Calculations on an isolated system of one neutral magnesium atom and one neutral tin atom (lowest electronic state found, classical scattering by the repulsive part of the potential, by centre-of-mass energy) with scalar-relativistic MP2 (remark: not checked against measurements) yield a momentum-transport cross section for collisions at 100 eV of 3.76 Å². With scalar-relativistic LDA, we obtain for a pair of neutral Te atoms in vacuum (lowest electronic state found, classical scattering by the repulsive part of the potential, by centre-of-mass energy) (remark: not checked against measurements) a momentum-transport cross section for collisions at 100 eV of 5.86 Å², a momentum-transport cross section for collisions at 300 eV of 3.76 Å², a momentum-transport cross section for collisions at 1000 eV of 2.13 Å² and a momentum-transport cross section for collisions at 3000 eV of 1.13 Å². Calculations on an isolated pair of neutral O and Se atoms (lowest electronic state found, classical scattering by the repulsive part of the potential, by centre-of-mass energy) with scalar-relativistic ωB97M-V (remark: not checked against measurements) yield a momentum-transport cross section for collisions at 100 eV of 2.50 Å², a momentum-transport cross section for collisions at 300 eV of 1.50 Å², a momentum-transport cross section for collisions at 1000 eV of 0.701 Å² and a momentum-transport cross section for collisions at 3000 eV of 0.313 Å². Calculations on an isolated system of one neutral krypton atom and one neutral niobium atom (lowest electronic state found, classical scattering by the repulsive part of the potential, by centre-of-mass energy) with scalar-relativistic r²SCAN (remark: not checked against measurements) yield a momentum-transport cross section for collisions at 100 eV of 5.00 Å², a momentum-transport cross section for collisions at 300 eV of 3.05 Å², a momentum-transport cross section for collisions at 1000 eV of 1.59 Å² and a momentum-transport cross section for collisions at 3000 eV of 0.834 Å². Calculations on an isolated system of one neutral beryllium atom and one neutral palladium atom (lowest electronic state found, classical scattering by the repulsive part of the potential, by centre-of-mass energy) with scalar-relativistic PBE0 (remark: not checked against measurements) yield a momentum-transport cross section for collisions at 100 eV of 2.19 Å², a momentum-transport cross section for collisions at 300 eV of 1.22 Å², a momentum-transport cross section for collisions at 1000 eV of 0.544 Å² and a momentum-transport cross section for collisions at 3000 eV of 0.230 Å². With scalar-relativistic LDA, we obtain for an isolated system of one neutral carbon atom and one neutral indium atom (lowest electronic state found, classical scattering by the repulsive part of the potential, by centre-of-mass energy) (remark: not checked against measurements) a momentum-transport cross section for collisions at 100 eV of 2.64 Å², a momentum-transport cross section for collisions at 300 eV of 1.52 Å², a momentum-transport cross section for collisions at 1000 eV of 0.744 Å² and a momentum-transport cross section for collisions at 3000 eV of 0.324 Å². Calculations on an isolated system of one neutral germanium atom and one neutral tantalum atom (lowest electronic state found, classical scattering by the repulsive part of the potential, by centre-of-mass energy) with scalar-relativistic LDA (remark: not checked against measurements) yield a momentum-transport cross section for collisions at 100 eV of 4.50 Å², a momentum-transport cross section for collisions at 300 eV of 2.90 Å², a momentum-transport cross section for collisions at 1000 eV of 1.65 Å² and a momentum-transport cross section for collisions at 3000 eV of 0.931 Å². With scalar-relativistic MP2, we obtain for an isolated system of one neutral oxygen atom and one neutral palladium atom (lowest electronic state found, classical scattering by the repulsive part of the potential, by centre-of-mass energy) (remark: not checked against measurements) a momentum-transport cross section for collisions at 100 eV of 2.62 Å², a momentum-transport cross section for collisions at 300 eV of 1.59 Å² and a momentum-transport cross section for collisions at 1000 eV of 0.827 Å². With scalar-relativistic ωB97M-V, we obtain for an isolated system of one neutral boron atom and one neutral palladium atom (lowest electronic state found, classical scattering by the repulsive part of the potential, by centre-of-mass energy) (remark: not checked against measurements) a momentum-transport cross section for collisions at 100 eV of 2.28 Å², a momentum-transport cross section for collisions at 300 eV of 1.37 Å², a momentum-transport cross section for collisions at 1000 eV of 0.631 Å² and a momentum-transport cross section for collisions at 3000 eV of 0.273 Å². With scalar-relativistic r²SCAN, we obtain for an isolated system of one neutral vanadium atom and one neutral hafnium atom (lowest electronic state found, classical scattering by the repulsive part of the potential, by centre-of-mass energy) (remark: not checked against measurements) a momentum-transport cross section for collisions at 100 eV of 3.90 Å², a momentum-transport cross section for collisions at 300 eV of 2.54 Å², a momentum-transport cross section for collisions at 1000 eV of 1.47 Å² and a momentum-transport cross section for collisions at 3000 eV of 0.792 Å². With scalar-relativistic Hartree-Fock, we obtain for an isolated system of one neutral magnesium atom and one neutral antimony atom (lowest electronic state found, classical scattering by the repulsive part of the potential, by centre-of-mass energy) (remark: not checked against measurements) a momentum-transport cross section for collisions at 100 eV of 3.85 Å², a momentum-transport cross section for collisions at 300 eV of 2.30 Å² and a momentum-transport cross section for collisions at 1000 eV of 1.14 Å². Calculations on an isolated system of one neutral aluminum atom and one neutral titanium atom (lowest electronic state found, classical scattering by the repulsive part of the potential, by centre-of-mass energy) with scalar-relativistic LDA (remark: not checked against measurements) yield a momentum-transport cross section for collisions at 100 eV of 3.11 Å², a momentum-transport cross section for collisions at 300 eV of 1.73 Å², a momentum-transport cross section for collisions at 1000 eV of 0.761 Å² and a momentum-transport cross section for collisions at 3000 eV of 0.339 Å². Calculations on an isolated system of one neutral titanium atom and one neutral bismuth atom (lowest electronic state found, classical scattering by the repulsive part of the potential, by centre-of-mass energy) with scalar-relativistic PBE0 (remark: not checked against measurements) yield a momentum-transport cross section for collisions at 100 eV of 5.06 Å², a momentum-transport cross section for collisions at 300 eV of 3.09 Å², a momentum-transport cross section for collisions at 1000 eV of 1.65 Å² and a momentum-transport cross section for collisions at 3000 eV of 0.877 Å². Calculations on an isolated system of one neutral beryllium atom and one neutral cadmium atom (lowest electronic state found, classical scattering by the repulsive part of the potential, by centre-of-mass energy) with scalar-relativistic Hartree-Fock (remark: not checked against measurements) yield a momentum-transport cross section for collisions at 100 eV of 2.38 Å², a momentum-transport cross section for collisions at 300 eV of 1.31 Å², a momentum-transport cross section for collisions at 1000 eV of 0.567 Å² and a momentum-transport cross section for collisions at 3000 eV of 0.237 Å². Calculations on an isolated system of one neutral silicon atom and one neutral xenon atom (lowest electronic state found, classical scattering by the repulsive part of the potential, by centre-of-mass energy) with scalar-relativistic MP2 (remark: not checked against measurements) yield a momentum-transport cross section for collisions at 100 eV of 4.65 Å², a momentum-transport cross section for collisions at 300 eV of 2.62 Å² and a momentum-transport cross section for collisions at 1000 eV of 1.30 Å². With scalar-relativistic PBE0, we obtain for an isolated system of one neutral hydrogen atom and one neutral xenon atom (lowest electronic state found, classical scattering by the repulsive part of the potential, by centre-of-mass energy) (remark: not checked against measurements) a momentum-transport cross section for collisions at 100 eV of 1.33 Å², a momentum-transport cross section for collisions at 300 eV of 0.597 Å², a momentum-transport cross section for collisions at 1000 eV of 0.216 Å² and a momentum-transport cross section for collisions at 3000 eV of 0.0698 Å². With scalar-relativistic LDA, we obtain for an isolated pair of neutral V and Sr atoms (lowest electronic state found, classical scattering by the repulsive part of the potential, by centre-of-mass energy) (remark: not checked against measurements) a momentum-transport cross section for collisions at 100 eV of 3.96 Å², a momentum-transport cross section for collisions at 300 eV of 2.44 Å², a momentum-transport cross section for collisions at 1000 eV of 1.29 Å² and a momentum-transport cross section for collisions at 3000 eV of 0.636 Å². Calculations on an isolated system of one neutral nickel atom and one neutral antimony atom (lowest electronic state found, classical scattering by the repulsive part of the potential, by centre-of-mass energy) with scalar-relativistic ωB97M-V (remark: not checked against measurements) yield a momentum-transport cross section for collisions at 100 eV of 4.34 Å², a momentum-transport cross section for collisions at 300 eV of 2.79 Å², a momentum-transport cross section for collisions at 1000 eV of 1.51 Å² and a momentum-transport cross section for collisions at 3000 eV of 0.805 Å². Calculations on an isolated system of one neutral oxygen atom and one neutral lutetium atom (lowest electronic state found, classical scattering by the repulsive part of the potential, by centre-of-mass energy) with scalar-relativistic Hartree-Fock (remark: not checked against measurements) yield a momentum-transport cross section for collisions at 100 eV of 2.72 Å², a momentum-transport cross section for collisions at 300 eV of 1.70 Å², a momentum-transport cross section for collisions at 1000 eV of 0.893 Å² and a momentum-transport cross section for collisions at 3000 eV of 0.434 Å². Calculations on an isolated system of one neutral aluminum atom and one neutral silver atom (lowest electronic state found, classical scattering by the repulsive part of the potential, by centre-of-mass energy) with scalar-relativistic PBE0 (remark: not checked against measurements) yield a momentum-transport cross section for collisions at 100 eV of 3.66 Å², a momentum-transport cross section for collisions at 300 eV of 2.25 Å², a momentum-transport cross section for collisions at 1000 eV of 1.12 Å² and a momentum-transport cross section for collisions at 3000 eV of 0.536 Å². Calculations on an isolated pair of neutral Ru and Xe atoms (lowest electronic state found, classical scattering by the repulsive part of the potential, by centre-of-mass energy) with scalar-relativistic MP2 (remark: not checked against measurements; less sure, as one determinant describes the pair poorly) yield a momentum-transport cross section for collisions at 1000 eV of 1.98 Å² and a momentum-transport cross section for collisions at 3000 eV of 1.07 Å². Calculations on an isolated system of one neutral nitrogen atom and one neutral strontium atom (lowest electronic state found, classical scattering by the repulsive part of the potential, by centre-of-mass energy) with scalar-relativistic CCSD(T) (remark: not checked against measurements; less sure, as one determinant describes the pair poorly) yield a momentum-transport cross section for collisions at 100 eV of 2.59 Å², a momentum-transport cross section for collisions at 300 eV of 1.53 Å², a momentum-transport cross section for collisions at 1000 eV of 0.715 Å² and a momentum-transport cross section for collisions at 3000 eV of 0.313 Å². With scalar-relativistic r²SCAN, we obtain for an isolated system of one neutral iron atom and one neutral iodine atom (lowest electronic state found, classical scattering by the repulsive part of the potential, by centre-of-mass energy) (remark: not checked against measurements) a momentum-transport cross section for collisions at 100 eV of 4.47 Å², a momentum-transport cross section for collisions at 300 eV of 2.81 Å², a momentum-transport cross section for collisions at 1000 eV of 1.51 Å² and a momentum-transport cross section for collisions at 3000 eV of 0.796 Å². With scalar-relativistic PBE0, we obtain for an isolated system of one neutral strontium atom and one neutral yttrium atom (lowest electronic state found, classical scattering by the repulsive part of the potential, by centre-of-mass energy) (remark: not checked against measurements) a momentum-transport cross section for collisions at 100 eV of 5.16 Å², a momentum-transport cross section for collisions at 300 eV of 3.13 Å², a momentum-transport cross section for collisions at 1000 eV of 1.62 Å² and a momentum-transport cross section for collisions at 3000 eV of 0.840 Å². Calculations on an isolated pair of neutral Si and K atoms (lowest electronic state found, classical scattering by the repulsive part of the potential, by centre-of-mass energy) with scalar-relativistic ωB97M-V (remark: not checked against measurements) yield a momentum-transport cross section for collisions at 100 eV of 3.40 Å², a momentum-transport cross section for collisions at 300 eV of 1.83 Å², a momentum-transport cross section for collisions at 1000 eV of 0.781 Å² and a momentum-transport cross section for collisions at 3000 eV of 0.334 Å². Calculations on an isolated system of one neutral phosphorus atom and one neutral iron atom (lowest electronic state found, classical scattering by the repulsive part of the potential, by centre-of-mass energy) with scalar-relativistic LDA (remark: not checked against measurements) yield a momentum-transport cross section for collisions at 100 eV of 2.82 Å², a momentum-transport cross section for collisions at 300 eV of 1.75 Å², a momentum-transport cross section for collisions at 1000 eV of 0.869 Å² and a momentum-transport cross section for collisions at 3000 eV of 0.401 Å². Calculations on an isolated system of one neutral hydrogen atom and one neutral zirconium atom (lowest electronic state found, classical scattering by the repulsive part of the potential, by centre-of-mass energy) with scalar-relativistic r²SCAN (remark: not checked against measurements) yield a momentum-transport cross section for collisions at 100 eV of 1.11 Å², a momentum-transport cross section for collisions at 300 eV of 0.501 Å², a momentum-transport cross section for collisions at 1000 eV of 0.164 Å² and a momentum-transport cross section for collisions at 3000 eV of 0.0519 Å². With scalar-relativistic Hartree-Fock, we obtain for an isolated system of one neutral technetium atom and one neutral lead atom (lowest electronic state found, classical scattering by the repulsive part of the potential, by centre-of-mass energy) (remark: not checked against measurements) a momentum-transport cross section for collisions at 100 eV of 5.92 Å², a momentum-transport cross section for collisions at 300 eV of 3.72 Å², a momentum-transport cross section for collisions at 1000 eV of 2.11 Å² and a momentum-transport cross section for collisions at 3000 eV of 1.18 Å². Calculations on an isolated pair of neutral Cu and Os atoms (lowest electronic state found, classical scattering by the repulsive part of the potential, by centre-of-mass energy) with scalar-relativistic r²SCAN (remark: not checked against measurements) yield a momentum-transport cross section for collisions at 100 eV of 4.22 Å², a momentum-transport cross section for collisions at 300 eV of 2.75 Å², a momentum-transport cross section for collisions at 1000 eV of 1.60 Å² and a momentum-transport cross section for collisions at 3000 eV of 0.908 Å². With scalar-relativistic r²SCAN, we obtain for an isolated system of one neutral titanium atom and one neutral rhodium atom (lowest electronic state found, classical scattering by the repulsive part of the potential, by centre-of-mass energy) (remark: not checked against measurements) a momentum-transport cross section for collisions at 100 eV of 3.62 Å², a momentum-transport cross section for collisions at 300 eV of 2.36 Å², a momentum-transport cross section for collisions at 1000 eV of 1.35 Å² and a momentum-transport cross section for collisions at 3000 eV of 0.692 Å². With scalar-relativistic Hartree-Fock, we obtain for an isolated system of one neutral fluorine atom and one neutral bismuth atom (lowest electronic state found, classical scattering by the repulsive part of the potential, by centre-of-mass energy) (remark: not checked against measurements) a momentum-transport cross section for collisions at 100 eV of 3.60 Å², a momentum-transport cross section for collisions at 300 eV of 2.19 Å², a momentum-transport cross section for collisions at 1000 eV of 1.12 Å² and a momentum-transport cross section for collisions at 3000 eV of 0.543 Å². With scalar-relativistic ωB97M-V, we obtain for an isolated system of one neutral helium atom and one neutral indium atom (lowest electronic state found, classical scattering by the repulsive part of the potential, by centre-of-mass energy) (remark: not checked against measurements) a momentum-transport cross section for collisions at 100 eV of 1.75 Å², a momentum-transport cross section for collisions at 300 eV of 0.854 Å², a momentum-transport cross section for collisions at 1000 eV of 0.352 Å² and a momentum-transport cross section for collisions at 3000 eV of 0.130 Å².